rev-vdW-DF2//r²SCAN+rVV10 run on Ru (0001), bare, reaction HfCp(NMe2)3 → C11H22HfN3* + H* (by C-H scission; HfCp(NMe2)3 = (cyclopentadienyl)tris(dimethylamido)hafnium) at a full inhibitor layer of methanethiol (bound by MeSH → CH3S* + ½ H2; 6.3 per nm²), less one molecule per cell,, surface cell area 1.57 nm² (remark: not checked against measurements; the inhibitors move aside, over an unknown barrier) finished: transition-state energy relative to the separated reactants = 0.22 eV, ΔE‡ (from the adsorbed state) = 0.82 eV, change in transition-state energy on inhibition, inhibited minus uninhibited, most favourable site on each surface = 2.55 eV, reaction energy to the adsorbed products, relative to the separated reactants = -0.23 eV
r²SCAN+rVV10 run on amorphous SiO2 with 4.1 OH per nm², reaction O-H* + Hf(NMe2)4 → O-Hf(NMe2)3* + HNMe2 (Hf(NMe2)4 = tetrakis(dimethylamido)hafnium) at a full inhibitor layer of butanoic acid (bound by nPrCOOH + OH* → C4H7O2* + H2O; 3.4 per nm²), 1.45 nm² cell (remark: not checked against measurements; an unconfirmed saddle; one patch of a glass that a learned potential made; the slab has a lower form) finished: transition-state energy relative to the separated reactants = 0.33 eV, ΔE‡ (from the adsorbed state) = 1.16 eV
HSE06-D3(BJ)//r²SCAN+rVV10 run on a-Si3N4 with 4.3 NH2/nm² and 4.3 NH/nm², reaction [C4H8O]* + Mo(PhEt)2 → [C4H8O]Mo(PhEt)* + PhEt (Mo(PhEt)2 = bis(ethylbenzene)molybdenum) at a full inhibitor layer of butanal (bound by butanal → C4H8O*; 0.9 per nm²), surface cell area 1.16 nm² (remark: not checked against measurements; from a constrained structure, not a true saddle; its edge-sharing tetrahedra may be unusually reactive; one patch of a glass that a learned potential made; the slab has a lower form) finished: transition-state energy relative to the separated reactants = 1.11 eV
optB88-vdW//r²SCAN+rVV10 run on NH-covered TiN(111) with one group on every site that the next nitrogen layer would occupy, reaction N-H* + RuO4 → N* and (RuO4·H)*, surface cell area 0.93 nm² (remark: r2SCAN+rVV10 missed its lab check on barriers) finished: transition-state energy relative to the separated reactants = -1.89 eV